GGA-PBE run on rhombohedral Zr3N2 (0001) in R-3c, #167, 5.2 Å film finished: surface energy = 2.30 J/m2
GGA-PBEsol run on monoclinic ScInTa2O8 in Cm, #8 (remark: doubtful: the cell and its end members may not have kept one structure) finished: energy of mixing from ScTaO4 and InTaO4 in the Cmc21 structure = 12.38 meV/atom
GGA-PBEsol run on Na6ZnGe2 in C2/m, (010) surface, 5.2 Å film finished: work function = 2.33 eV
GGA-PBE run on CuZn3 in P63/mmc, (0001) surface, 4.3 Å film finished: surface energy = 0.80 J/m2
PBE0 run on trigonal LaLuO3 in P3m1, #156, Hf_Lu (site 2 of 3), 11.1% Hf finished: computed widest gap near the Fermi level = 5.030 eV, net spin moment of the cell = 1 μB, largest spin moment on one atom = 0.082 μB; vs lab value: undoped LaLuO3 (perovskite, Pnma): optical gap 5.6 eV
optB88-vdW run on monoclinic TiSnSe4 in P2/m, #10, Bi_Se (next to 1 Sn and 2 Ti), 1 in 16 finished: density of states within about 0.4 eV of the Fermi level = 0.292 states/eV per atom
GGA-PBE run on orthorhombic Pb3ZrTi2O9 in Pmm2, #25, neutral Vac_O (site 6 of 6), 30-atom cell finished: mean outward shift of the defect site's first shell of neighbours = 0.414 Å, largest shift of a host atom = 0.599 Å
r2SCANh run on HfTiO4 in P2/c finished: computed band gap = 4.18 eV; vs lab value: HfTiO4 (orthorhombic, Pbcn): optical gap 3.42 eV (film, annealed, indirect allowed transition, XPS Hf:Ti 0.38:0.62, optical absorption)
GGA-PBE run on tetragonal CuRh2S4 in I4_1/amd, #141, neutral Vac_S, 28-atom cell finished: mean outward shift of the defect site's first shell of neighbours = 0.167 Å, largest shift of a host atom = 0.502 Å
GGA-PBE run on MoSiC2 in P3m1, B substituting for Si (site 2 of 2), 1 in 8 finished: substitution energy = 1.92 eV
SevenNet-0 (machine-learned potential) run on rhombohedral Y2AlGaO6 in R-3, #148 (remark: doubtful: the cell and its end members may not have kept one structure) finished: energy of mixing from YAlO3 and YGaO3 in the R-3c structure = 1.983 meV/atom
GGA-PBE run on trigonal Rb5CuSe3 in P31m, #157, Sb_Se, 1 in 9 finished: substitution energy = 2.22 eV
DFT-LDA run on monoclinic HfSnS3Se in Cm, #8, freestanding sheet, 1 layer finished: cleavage energy = 0.18 J/m2
GGA-PBE run on α-Sn (001) in Fd-3m, #227, 9.8 Å film, hydrogen-capped finished: computed smallest direct gap = 0.533 eV; vs lab value: bulk Sn (α, Fd-3m): band gap 0.0 eV (0 K)
GGA-PBEsol run on orthorhombic Pb3SSe2 (010) in Immm, #71, 12.1 Å film finished: ionization energy = 4.45 eV
revPBE run on orthorhombic PdSn4 (001) in Ccce, #68, 9.8 Å film finished: density of states within about 0.2 eV of the Fermi level = 0.606 states/eV per atom